DFT results

At the r2SCAN+rVV10 level, Cd₄P₂Cl₃ in Pa3̄, No. 205 shows a D_calc of 4.61 g/cm^3, a decomposition energy ΔE_d (compound minus competing phases) of 0 meV atom⁻¹ and an atomisation energy per atom of 2.62 eV per atom.

At the r2SCAN meta-GGA level, Ni₉Bi₃As₈ in R3̄m, No. 166 shows a D_calc of 8.83 g/cm^3, a decomposition energy ΔE_d (compound minus competing phases) of 44 meV atom⁻¹, an atomisation energy per atom of 3.80 eV per atom and a total DOS at the Fermi energy of 0.49 per eV per atom.

At the r2SCAN meta-GGA level, Tl₂AlF₅ in P4/mmm, No. 123 shows a D_calc of 6.06 g/cm^3, a decomposition energy ΔE_d (compound minus competing phases) of 12 meV atom⁻¹ and an atomisation energy per atom of 4.44 eV per atom.

According to r2SCAN meta-GGA, ThIrSn in P6̄2m, No. 189 has a D_calc of 13.22 g/cm^3, a decomposition energy ΔE_d (compound minus competing phases) of -131 meV atom⁻¹, an atomisation energy per atom of 6.38 eV per atom and a total DOS at the Fermi energy of 0.21 per eV per atom.